First-principles data

When Ca2PtO4 (space group No. 65) is calculated with MACE-MPA-0 (machine-learned potential), the modulus of rigidity (Hill average) is 47.82 GPa, the E_VRH is 123.2 GPa, the Poisson's ratio from the Hill-averaged bulk and shear moduli is 0.287, the longitudinal wave speed c_L in a polycrystal is 5.393 km/s, the S-wave velocity of the polycrystalline material is 2.945 km/s and the elastic Debye temperature θ_D is 400.1 K.
We ran EAM (force field) on Pt5Au (space group No. 123) and found that its modulus of rigidity (Hill average) is 47.47 GPa, its E_VRH is 133.5 GPa, its elastic stiffness c11 is 338.7 GPa, its elastic stiffness c12 is 195.7 GPa, its elastic stiffness c13 is 209.4 GPa and its elastic stiffness c33 is 248.8 GPa.
We ran BEEF-vdW on Ca3PBrCl2 (space group No. 123) and found that its modulus of rigidity (Hill average) is 25.81 GPa, its E_VRH is 62.94 GPa, its elastic stiffness c11 is 82.73 GPa, its elastic stiffness c12 is 12.27 GPa and its elastic stiffness c13 is 14.08 GPa.
We ran r2SCAN+rVV10 on SnSb4Se7 (space group P-3m1) and found that its modulus of rigidity (Hill average) is 23.45 GPa, its E_VRH is 58.40 GPa, its elastic stiffness c11 is 91.24 GPa, its elastic stiffness c12 is 26.84 GPa and its elastic stiffness c13 is 22.51 GPa.
We ran SevenNet-0 (machine-learned potential) on NbMo3CN3 (space group No. 156) and found that its modulus of rigidity (Hill average) is 103.7 GPa, its E_VRH is 280.7 GPa, its elastic stiffness c11 is 428.3 GPa, its elastic stiffness c12 is 258.3 GPa, its elastic stiffness c13 is 217.9 GPa and its elastic stiffness c33 is 655.2 GPa.
We ran r2SCAN meta-GGA on Al2GeS (space group No. 122) (at 4 GPa) and found that its modulus of rigidity (Hill average) is 38.74 GPa, its E_VRH is 101.0 GPa, its elastic stiffness c11 is 114.4 GPa, its elastic stiffness c12 is 74.09 GPa and its elastic stiffness c13 is 67.09 GPa.
When NaBa2O6Br (space group No. 225) is calculated with MACE-MPA-0 (machine-learned potential), the modulus of rigidity (Hill average) is 39.58 GPa, the E_VRH is 100.0 GPa, the elastic stiffness c11 is 119.5 GPa, the elastic stiffness c12 is 46.03 GPa, the elastic stiffness c44 is 41.61 GPa and the Poisson's ratio from the Hill-averaged bulk and shear moduli is 0.264.
We ran MACE-MPA-0 (machine-learned potential) on Ir3CuAl6 (space group No. 156) and found that its modulus of rigidity (Hill average) is 79.92 GPa, its E_VRH is 204.7 GPa, its elastic stiffness c11 is 255.9 GPa, its elastic stiffness c12 is 106.6 GPa, its elastic stiffness c13 is 90.53 GPa and its elastic stiffness c33 is 316.8 GPa.